Simulation summary

r2SCAN run on AgAuSn8 (space group C222), +1% biaxial strain in the (100) plane finished: longest Au–neighbour distance in the first coordination sphere = 2.913 Å, lattice strain Δd/d0 of the (100) planes = -0.874 %
r2SCAN run on indium gold iodide InAuI2 (space group C2/m, #12), -0.5% uniaxial strain parallel to [100] finished: longest Au–neighbour distance in the first coordination sphere = 2.934 Å
r2SCAN run on intermetallic Pd4AuSn (space group C2/m, #12), -1.5% uniaxial strain parallel to [001] finished: longest Au–neighbour distance in the first coordination sphere = 2.863 Å, average transverse strain = 0.547 %
r2SCAN run on BaSrAu4Ag2Zn4 (space group C2/m), at 3 GPa finished: longest Au–neighbour distance in the first coordination sphere = 3.315 Å, ΔV/V0 = -4.151 %
r2SCAN run on Rb2AuCuSe2 (space group C2/m), +1% uniaxial strain along [100] finished: longest Au–neighbour distance in the first coordination sphere = 2.625 Å, average transverse strain = -0.295 %
r²SCAN+D3(BJ) run on AuGaTe2 (space group P1), -1% biaxial strain in the (001) plane finished: longest Au–neighbour distance in the first coordination sphere = 3.601 Å
r2SCAN run on PdNiAuIn (space group Pmmm), -2% biaxial strain in the (001) plane finished: longest Au–neighbour distance in the first coordination sphere = 2.873 Å, lattice strain Δd/d0 of the (001) planes = 2.256 %
r2SCAN run on eta-AuSn4 (space group Ccce, #68), (001)-plane biaxial strain: -0.8% finished: longest Au–neighbour distance in the first coordination sphere = 2.897 Å, lattice strain Δd/d0 of the (001) planes = 0.617 %
r²SCAN+rVV10 run on gold thallium bromide AuTlBr4 (space group C2/m, #12), (010)-plane biaxial strain: -1.5% finished: longest Au–neighbour distance in the first coordination sphere = 2.451 Å, lattice strain Δd/d0 of the (010) planes = 0.876 %
r2SCAN run on intermetallic V2Au (space group C2/m, #12), -2.4% uniaxial strain parallel to [001] finished: longest Au–neighbour distance in the first coordination sphere = 3.215 Å, average transverse strain = 0.982 %
r²SCAN+D3(BJ) run on Au4H4SeS3 (space group Cm, #8), (100)-plane biaxial strain: -0.8% finished: longest Au–neighbour distance in the first coordination sphere = 2.418 Å
r2SCAN run on intermetallic Ag10PtAu (space group Fmmm, #69), (100)-plane biaxial strain: -1.5% finished: longest Au–neighbour distance in the first coordination sphere = 2.915 Å, lattice strain Δd/d0 of the (100) planes = 1.800 %
HSE06+D3 run on AuC2N3 (space group Cmcm, #63) finished: longest Au–neighbour distance in the first coordination sphere = 1.954 Å
r2SCAN run on Na4AuIBrCl (space group P2/m), -0.8% uniaxial strain along [001] finished: longest Au–neighbour distance in the first coordination sphere = 3.030 Å, average transverse strain = 0.239 %
r2SCAN run on rubidium potassium gold arsenide RbKAuAs (space group Ama2, #40), under 3 GPa pressure finished: longest Au–neighbour distance in the first coordination sphere = 2.494 Å, ΔV/V0 = -10.30 %
r2SCAN run on Cu3Au2Sn (space group C2/m), -1% biaxial strain in the (010) plane finished: longest Au–neighbour distance in the first coordination sphere = 3.131 Å
r²SCAN+D3(BJ) run on AuNO2F6 (space group P2/m, #10), under 1 GPa pressure finished: longest Au–neighbour distance in the first coordination sphere = 1.907 Å, ΔV/V0 = -4.402 %
r²SCAN+D3(BJ) run on AgAuBr2Cl2 (space group P-1, #2) finished: longest Au–neighbour distance in the first coordination sphere = 2.459 Å
r2SCAN run on intermetallic Ca4Cu3AuGa2 (space group Cm, #8), (001)-plane biaxial strain: -1% finished: longest Au–neighbour distance in the first coordination sphere = 3.074 Å, lattice strain Δd/d0 of the (001) planes = 0.529 %
PBEsol run on AuAsO2 (space group P2_1/m, #11), (001)-plane biaxial strain: -0.8% finished: longest Au–neighbour distance in the first coordination sphere = 2.064 Å, lattice strain Δd/d0 of the (001) planes = 0.965 %
r2SCAN run on Cs3KAu2AsP (space group Pm, #6), (001)-plane biaxial strain: +1% finished: longest Au–neighbour distance in the first coordination sphere = 2.511 Å, lattice strain Δd/d0 of the (001) planes = -1.151 %
r2SCAN run on intermetallic NiAu2CuSn2 (space group Immm, #71), under 16 GPa pressure finished: longest Au–neighbour distance in the first coordination sphere = 2.771 Å, ΔV/V0 = -9.905 %
r2SCAN run on AgAu2TeSe3I (space group Cm, #8), +3% uniaxial strain parallel to [001] finished: longest Au–neighbour distance in the first coordination sphere = 3.397 Å, average transverse strain = -0.967 %
HSE06 run on barium gold phosphide BaAu2P4 (space group Fddd, #70), (010)-plane biaxial strain: +2% finished: longest Au–neighbour distance in the first coordination sphere = 2.371 Å, lattice strain Δd/d0 of the (010) planes = -2.393 %
PBEsol run on gold tin antimonide AuSnSb2 (space group Cmmm, #65), under 1 GPa pressure finished: longest Au–neighbour distance in the first coordination sphere = 2.930 Å, ΔV/V0 = -1.352 %
r2SCAN run on intermetallic Au3Cu5 (space group Cmmm, #65) finished: longest Au–neighbour distance in the first coordination sphere = 2.804 Å
r2SCAN run on intermetallic BaPtAu4 (space group Cmmm, #65), under 1 GPa pressure finished: longest Au–neighbour distance in the first coordination sphere = 3.400 Å, ΔV/V0 = -0.975 %
HSE06 run on rubidium gold chloride Rb2AuCl (space group Cmcm, #63), -2.4% uniaxial strain parallel to [010] finished: longest Au–neighbour distance in the first coordination sphere = 3.013 Å, average transverse strain = 0.577 %
r2SCAN run on AuGeAs2 (space group C2/m), +1% biaxial strain in the (100) plane finished: longest Au–neighbour distance in the first coordination sphere = 2.794 Å, lattice strain Δd/d0 of the (100) planes = -0.281 %
r2SCAN run on intermetallic Au3Ag (space group Pmm2, #25), under 4.5 GPa pressure finished: longest Au–neighbour distance in the first coordination sphere = 2.906 Å, ΔV/V0 = -2.972 %